1. BaY2O4 [Fd-3m], +2.25% biaxial strain in the (110) plane: GGA-PBEsol (remark: without LO-TO splitting) highest optical phonon frequency at Γ 541 1/cm
2. Hf3GeO8 [P-43m]: r²SCAN (remark: without LO-TO splitting) highest optical phonon frequency at Γ 763 1/cm
3. TiNbGaAl [Pmmm, No. 47]: HSE (remark: without LO-TO splitting) highest optical phonon frequency at Γ 329 1/cm
4. TiPtCu4 [F-43m, No. 216]: PET-OMat-S (machine-learned potential) (remark: without LO-TO splitting) highest optical phonon frequency at Γ 375 1/cm
5. Cs4Sn3PbSb4 [P3m1, No. 156], -1.6% (10-10) biaxial strain: GGA-PBEsol (remark: without LO-TO splitting) highest optical phonon frequency at Γ 159 1/cm
6. B2NP [P-4m2], at 6 GPa: LDA (remark: without LO-TO splitting) highest optical phonon frequency at Γ 951 1/cm
7. Sc3GaAl2N6 [P3m1, No. 156], cell parameters taken from In3GaAl2N6: MACE-MPA-0 (machine-learned potential) (remark: without LO-TO splitting) highest optical phonon frequency at Γ 661 1/cm
8. Na2PtI6 [R-3, No. 148], ε_[11-20] = -1.5%, uniaxial: PET-OMat-S+D3(BJ) (machine-learned potential) (remark: without LO-TO splitting) highest optical phonon frequency at Γ 174 1/cm